Simulation summary

MACE-MPA-0 (machine-learned potential) gives Ru2Co3Ag (P4/mmm) an E_f of 0.27 eV/atom.

r2SCAN+D3(BJ) predicts that LaCd5 (No. 191) has an E_f of -0.27 eV/atom.

MS-PBEl predicts that PdAu7 (No. 225) has an E_f of -0.05 eV/atom.

PET-MAD-S 1.6 (machine-learned potential) predicts that TaVWSi6 (No. 42) has an E_f of -0.35 eV/atom.

PET-OMAD-S (machine-learned potential) gives InAl5As4P2 (No. 156) an E_f of -0.41 eV/atom.

DFT-r2SCAN predicts that Na2Rh (No. 225) has an E_f of 0.80 eV/atom.

AM05 predicts that BaCdPt2Al (No. 119) has an E_f of -0.59 eV/atom.

MACE-MPA-0+D3(BJ) (machine-learned potential) gives Ba3In2As4 (No. 15) an E_f of -0.84 eV/atom.

DFT-PBEsol predicts that Cd3BiClI2 (Pm) has an E_f of -0.49 eV/atom.

PET-OMat-S (machine-learned potential) gives ScNiMg (P-62m) an E_f of -0.28 eV/atom.

DFT-r2SCAN predicts that YAuO2 (No. 166) has an E_f of -2.50 eV/atom.

DFT-PBEsol gives LiBeSb (No. 216) an E_f of -0.17 eV/atom.

RPA@r2SCAN predicts that ScTaO4 (I-4m2) has an E_f of -3.39 eV/atom.

DFT-PBEsol predicts that EuLiSF (No. 129) has an E_f of -2.49 eV/atom.

SCAN gives NaInS2 (I-42d) (remark: doubtful: it includes the strain energy of another functional's geometry) an E_f of -1.06 eV/atom.

DFT-HSE06 gives Ag4SrP2 (R-3m) an E_f of -0.32 eV/atom.

optPBE-vdW gives Ta2NbOs3Rh6 (C2/m) an E_f of -0.41 eV/atom.

optB86b-vdW predicts that Hf2TiZrN4 (No. 10) (remark: doubtful: it includes the strain energy of another functional's geometry) has an E_f of -1.96 eV/atom.

vdW-DF-cx predicts that SrAg2GaSn (No. 107) has an E_f of -0.37 eV/atom.

LAK predicts that BaAgSb (P63/mmc) (remark: doubtful: it includes the strain energy of another functional's geometry) has an E_f of -0.84 eV/atom.

TPSS gives Ca2Au (No. 64) (remark: doubtful: it includes the strain energy of another functional's geometry) an E_f of -0.42 eV/atom.

mBEEF predicts that Na2MoOBr5 (No. 107) (remark: not the ground state; doubtful: it relaxed to a cell whose proportions differ from the given one's by over 8%) has an E_f of -1.33 eV/atom.

PET-OMat-S (machine-learned potential) gives HfWVN3 (Imm2) an E_f of -0.94 eV/atom.

MACE-MPA-0 (machine-learned potential) gives BaCaLa2O5 (No. 71) an E_f of -3.17 eV/atom.

MACE-MPA-0 (machine-learned potential) gives ScZnGaGe (Pmmm) an E_f of -0.45 eV/atom.

r2SCAN+D3(BJ) gives MoVS2Se2 (No. 187) an E_f of -0.92 eV/atom.

r2SCAN+D3(BJ) gives MgAl2Se4 (I-42m) an E_f of -1.14 eV/atom.

DFT-HSE06 predicts that Ga6P4AsSb (No. 156) has an E_f of -0.41 eV/atom.

DFT-r2SCAN predicts that SrAuAs (No. 194) has an E_f of -1.07 eV/atom.

rev-vdW-DF2 gives ZrWMo2Si8 (No. 123) an E_f of -0.41 eV/atom.

DFT-r2SCAN gives SnGePb (No. 156) an E_f of 0.21 eV/atom.

DFT-PBEsol predicts that Co2PdNi3As3 (No. 38) has an E_f of -0.26 eV/atom.